formula & symmetry & theory & calculated band gap [eV] \\
\hline
RbTlW2O8 & C2/c & r2SCANh & 3.30 \\
Na2MnAlH6 & Fm-3m & DFT-HSE06 & 0.00 \\